DFT results

With rev-vdW-DF2 on r²SCAN+rVV10 geometries, we obtain for the reaction Si-N + H2O → Si-OH + H-N of one molecule with one Si-N bond in hydrogenated silicon-rich silicon nitride (SRN, a-SiN:H, H atomic fraction 13%) represented by Si52N56H16 (on average for 3 bonds taken as representative) (remark: barely checked against measurements; the glass is a bond-switching model; probably about 0.2 eV too low, to judge by coupled cluster on molecules; many such bonds gave no path; at some sites the attacked bond doesn't fully break; at some sites it includes the molecule's move from another atom, where it may react more easily) an E_act with respect to the molecule's most favorable state next to the bond of 1.84 eV.
Calculations on V_In–V_P in ZB indium(III) phosphide (charge -1, spin 1/2, about C3v symmetry, nucleus: In with 4 P at 2.55 to 2.58 Å, 4.06 Å from the atom with the most spin, mean of 3 alike) with DD-PBE0 on HSE06 geometries (remark: this charge is never the stable one) yield a Voronoi atomic spin population ρ of 0.008 electrons.
Calculations on the gas-phase reaction WBr5 + H2 → WHBr4 + HBr with PBE0-D3(BJ) (remark: not checked against measurements; spin-orbit coupling is treated only roughly) yield an enthalpy of reaction at 298 K of 74.4 kJ mol⁻¹ and a ΔS_rxn at 298 K and 1 bar of 43 J/(mol K).
Calculations on the reaction Si-CH3 + HF → Si-F + CH4 of one molecule with one Si-CH3 bond in carbon-doped oxide (SiCOH) with two CH3 for every three Si (amorphous Si27C18O45H54 model) (attack on Si bonded to 3 O and 1 C, cleaving one 1.83 Å bond to C that carries 3 H and 1 Si, at 109°, 110° and 113° to that bond, site chosen for low TS energy) with r²SCAN+rVV10 (remark: barely checked against measurements; the glass is a bond-switching model; probably about 0.2 eV too low, to judge by coupled cluster on molecules) yield a transition state energy ETS (referenced to the free gas and pristine glass) of 1.32 eV and an E_act with respect to the molecule's most favorable state next to the bond of 1.75 eV.
With r²SCAN+rVV10, we obtain for O2/fluorinated β-Ga2O3(010) (F_t 2.9 nm⁻², F_br 8.7 nm⁻²) (0.73 intact molecules per nm²) (remark: not checked against measurements; the surface is metastable, as it has a lower form) an adsorption energy (negative if bound) of -0.31 eV.
With r²SCAN, we obtain for B_Ge–H_i in germanium-I (energetically preferred configuration in each charge state) a P_min (q = 0), lowest principal value of the elastic dipole tensor Pij (P > 0 for expansion) of -6.2 eV, a second-largest principal component of the elastic dipole tensor for charge state 0 (positive if the defect expands the lattice) of -6.2 eV and a largest eigenvalue of the defect force-dipole tensor at charge 0 (positive when the defect expands the lattice) of -0.8 eV.
Calculations on a surface O atom (bonded to 3 Mo, and to Ta of the adsorbate; 0.3 Å above the adsorbate-free surface's top heavy atom) beside intact adsorbed TaCl5 on O(2×1)/Mo(110) with threefold-hollow adsorption at θ_O = 0.5 (coverage 0.89 × 10¹⁴ cm⁻²) with r²SCAN on r²SCAN+rVV10 geometries (remark: at best metastable, as a reacted form is lower) yield a Bader effective charge of oxygen in the ground state of -1.21 e and a QTAIM charge of O in the presence of the core hole, including the hole's charge of -0.80 e.
Calculations on a Cl atom (bonded to Al; accepting an H bond from O; one of 3 alike) of intact adsorbed AlCl3 on amorphous Al2O3 with 7.2 OH per nm² (coverage 0.90 per nm²) with r²SCAN+rVV10 (remark: one small patch, and a learned potential made the glass; the surface is metastable, as it has a lower form; a bond of the surface opens) yield a r(Cl-Al) of 2.13 Å, a H···acceptor distance of the hydrogen bond accepted from O of 2.37 Å and a z − z(top heavy atom of the adsorbate-free surface) of 1.8 Å.
With optB86b-vdW on r²SCAN geometries, we obtain for cobalt diffusing by the vacancy mechanism in nickel monoaluminide (NiAl) (space group Pm-3m) (substitutional on the Al site, paired with an Al vacancy, chemical potentials limited by the elemental phases or spontaneous vacancy formation, competing compounds neglected) (remark: the same calculation in r2SCAN missed its lab check; an upper bound; diffusion in real samples may be far faster) a diffusion activation energy at the equilibrium vacancy concentration under Ni-rich conditions of 2.52 eV and a diffusion activation energy at the equilibrium vacancy concentration under Al-rich conditions of 3.59 eV.
With RPBE, we obtain for a threefold-coordinated Ga atom with one dangling bond and three N neighbours, near the interface between Si3N4 and GaN(1-100) (0.7 Å into the GaN from interface 1, total charge 0, reaction: Ga• + H2 → Ga-H + H) (remark: one path at one site in one model; the end was held apart, and is no minimum; not checked against measurements) an EFS relative to neutral DB + H2(g) of 2.27 eV.
Calculations on an isolated pair of neutral Li and Ag atoms (lowest electronic state found, head-on collision, by centre-of-mass energy) with scalar-relativistic MP2 (remark: not checked against measurements) yield a closest-approach distance at 1000 eV of 0.3254 Å and a closest-approach distance at 3000 eV of 0.1927 Å.
With rev-vdW-DF2, we obtain for the band of the bend of CH bonded to three C (mixed with the motion of the slab's own bonds; 8 modes per cell) at the reacting site before the step C-H* + SiMe3(NMe2) → C-SiMe3* + HNMe2 on H-passivated diamond(111) with a single H on each top-layer C (computational cell 0.9 nm² in area) an intensity-weighted centroid of the harmonic frequencies of 1223 cm⁻¹.